Crystal & Case & Theory & Remark & s-like net spin within the atom's PAW radius [electrons] & p-projected spin density integrated over the atomic PAW sphere [electrons] & net spin of d character in the atom's projector augmented-wave sphere [electrons] \\
\hline
low-density a-InGaZnO4 (ρ = 5.53 g/cm³) & In atom (neighbours O at 2.05, 2.08, 2.11, 2.20 and 2.25 Å; nearest metal Zn at 3.01 Å; 4.55 Å from the defect) at an O vacancy (charge +1; the missing O was bonded to 3 In and 1 Ga; nearest metals In at 1.8 Å, Ga at 2.0 Å, In at 2.5 Å, In at 2.6 Å and Zn at 3.2 Å) & HSE06 on r2SCAN geometries & a learned potential made the glass; this form is never the stable one in HSE06 & 0.002 & 0.000 & 0.001 \\